amorphous InGaZnO_x (In/Ga/Zn molar ratio 1/4/1), Ga atom (neighbours O at 1.89, 1.90 and 1.90 Å; H at 1.88 Å; nearest metal Zn at 3.00 Å; 1.66 Å from the defect) with the most spin in its sphere at an O vacancy holding one H (charge 0; as H on metal; the missing O was bonded to 2 Ga and 1 Zn; nearest metals Ga at 1.7 Å, Ga at 2.0 Å, Zn at 2.2 Å, Ga at 3.3 Å and Ga at 3.3 Å) by LAK on r²SCAN geometries (remark: a learned potential made the glass; it may ionize in a larger cell; this form is never the stable one in HSE06) → net s spin on the atom (in its PAW sphere) 0.129 electrons, net p spin on the atom (in its PAW sphere) 0.073 electrons, net d spin on the atom (in its PAW sphere) 0.003 electrons